DFT results

Task: estimate the PBEsol result for Na2Ba2UO2S4 (P-1) (remark: without LO-TO splitting).
Answer: highest zone-center phonon 673 cm⁻¹

Q: What does MACE-MPA-0 (machine-learned potential) give for La4Y4SnGe3N2 (Amm2) (remark: without LO-TO splitting)?
A: The highest zone-center phonon is 469 cm⁻¹.

Task: estimate the PBEsol result for MnPtFe4 (Cmmm) (remark: without LO-TO splitting).
Answer: highest zone-center phonon 301 cm⁻¹

Task: estimate the PET-MAD-S 1.6 (machine-learned potential) result for KRb2Pb2Cl8 (P-1) (remark: without LO-TO splitting).
Answer: highest zone-center phonon 197 cm⁻¹